Computed values

| Crystal | System | Functional | Remark | Relative energy of OH beside two trapped electrons with respect to the hydride (q = -1) [eV] |
|---|---|---|---|---|
| H_i defect in amorphous In-Ti oxide, cation ratio In:Ti = 5:1 | mean of the values at the individual sites | HSE06 (relaxed in HSE06) | a learned potential made the glass; not checked against measurements; some of its traps are shallow in r2SCAN, and may ionise in a larger cell | -0.65 |
| H_i defect in amorphous In-Ta oxide, cation ratio In:Ta = 5:1 | mean of the values at the individual sites | DD-PBE0 | a learned potential made the glass; not checked against measurements; some of its traps are shallow in r2SCAN, and may ionise in a larger cell | -0.62 |